Computed values

Compound & Symmetry & Theory & Shear modulus [GPa] & Young's modulus [GPa] \\
\hline
defect chalcopyrite cadmium indium selenide & #82 & r2SCAN+rVV10 & 16 & 42 \\